{"compound": "Lu₅Si₃", "space_group": "P6₃/mcm", "system": "As-for-Si substitution, doped with 16.7% arsenic", "method": "DFT-r2SCAN", "lattice constant a [Å]": 8.191, "lattice constant c [Å]": 6.099, "mean distance from the doped site to its 11 nearest neighbours [Å]": 3.109, "change in volume per atom [%]": -0.419}
{"compound": "Ca₃TaNb₃N₈", "space_group": "R-3m", "system": "P-for-N substitution (3-fold site), doped with 6.25% phosphorus", "method": "DFT-r2SCAN", "lattice constant a [Å]": 6.330, "lattice constant c [Å]": 17.07, "mean distance from the doped site to its 3 nearest neighbours [Å]": 2.503, "change in volume per atom [%]": 3.349}
{"compound": "Ga2Te5", "space_group": "I4/m", "system": "Sc substituting for Ga, 1 in 8", "method": "DFT-r2SCAN", "lattice constant a [Å]": 8.152, "lattice constant c [Å]": 6.968, "mean distance from the doped site to its 4 nearest neighbours [Å]": 2.812, "change in volume per atom [%]": 0.963}
{"compound": "YAg₆Al₄", "space_group": "P-6m2", "system": "Au-for-Ag substitution (11-fold site), substitution level 1/18", "method": "DFT-r2SCAN", "lattice constant a [Å]": 7.390, "lattice constant c [Å]": 4.226, "mean distance from the doped site to its 11 nearest neighbours [Å]": 2.879, "change in volume per atom [%]": -0.092}
{"compound": "Sc₄Ir₇Ge₆", "space_group": "Im-3m", "system": "Zn-for-Ge substitution, substitution level 1/12", "method": "DFT-r2SCAN", "lattice constant a [Å]": 8.144, "mean distance from the doped site to its 5 nearest neighbours [Å]": 2.609, "change in volume per atom [%]": -0.110}
{"compound": "MnFeGe", "space_group": "P31m", "system": "Al-for-Ge substitution (next to 6 Fe and 3 Mn), substitution level 1/9", "method": "DFT-r2SCAN", "lattice constant a [Å]": 6.599, "lattice constant c [Å]": 3.146, "mean distance from the doped site to its 9 nearest neighbours [Å]": 2.456, "change in volume per atom [%]": 0.586}
{"compound": "Mn2Fe3Pd", "space_group": "C2/m", "method": "DFT-PBEsol", "remark": "doubtful", "lattice constant a [Å]": 8.050, "lattice constant b [Å]": 3.513, "lattice constant c [Å]": 5.103, "density [g/cm³]": 9.347, "mean distance to the nearest neighbour [Å]": 2.461, "β of the conventional cell [°]": 109.1}
{"compound": "In3Ga2P5", "space_group": "C2", "system": "Se substituting for P (site 1 of 3), 1 in 15", "method": "DFT-r2SCAN", "lattice constant a [Å]": 12.79, "lattice constant b [Å]": 5.746, "lattice constant c [Å]": 9.111, "mean distance from the doped site to its 4 nearest neighbours [Å]": 2.644, "change in volume per atom [%]": 1.871}
{"compound": "GeSi₇", "space_group": "C2/m", "method": "DFT-r2SCAN", "lattice constant a [Å]": 8.463, "lattice constant b [Å]": 4.934, "lattice constant c [Å]": 8.723, "density [g/cm³]": 2.590, "mean distance to the nearest neighbour [Å]": 2.453, "mean distance from Ge to its 6 nearest neighbours [Å]": 2.563}
{"compound": "Pb₆S₅Se", "space_group": "Pmmm", "method": "DFT-r2SCAN", "lattice constant a [Å]": 4.244, "lattice constant b [Å]": 6.026, "lattice constant c [Å]": 12.74}
{"compound": "CaAuAl", "space_group": "P4/nmm", "method": "DFT-r2SCAN", "lattice constant a [Å]": 4.309, "lattice constant c [Å]": 7.134, "density [g/cm³]": 6.618, "mean distance to the nearest neighbour [Å]": 2.802, "shortest distance between two atoms [Å]": 2.615}
{"compound": "RuAl2", "space_group": "Fddd", "system": "Mn substituting for Ru, 6.25% Mn", "method": "DFT-r2SCAN", "remark": "doubtful: a missing or small moment may come from starting with too little spin, or none", "lattice constant a [Å]": 4.692, "lattice constant b [Å]": 7.966, "lattice constant c [Å]": 8.796, "mean distance from the doped site to its 10 nearest neighbours [Å]": 2.602, "change in volume per atom [%]": -0.330}